DFT results

Task: estimate the ωB97M-V//r²SCAN+rVV10 result for TaCl5 adsorbed on a full inhibitor layer of (dimethylamino)trimethylsilane (bound by SiMe3(NMe2) + H* → SiC3H9* + C2H7N; 0.7 per nm²) on methylated a-SiO2 (SiOCH model) with 2.8 Si-CH3 and 1.4 OH per nm² (simulation cell cross-section 1.45 nm²) (remark: not checked against measurements; one patch of a glass that a learned potential made; the slab may have a lower form).
Answer: adsorption energy of the intact molecule, negative when bound -0.59 eV